Computed values

compound & system & functional & remark & E$_{t}$ − E$_{v}$ (+1/-1), In$_{0.5}$Ga$_{0.5}$As [eV] \\
\hline
As dangling bond (backed by one Al, one Ga and one In) with added O near the interface of Al$_{2}$O$_{3}$ on As-terminated In$_{0.5}$Ga$_{0.5}$As(001) & bottom As-terminated (001) In$_{0.5}$Ga$_{0.5}$As/Al$_{2}$O$_{3}$ interface #2, site 0.8 Å into In$_{0.5}$Ga$_{0.5}$As & HISS & one site in one model; a lower structure may be missing; the passivant also bonds to other atoms; the same calculation in HSE06 missed its lab check & 0.56 \\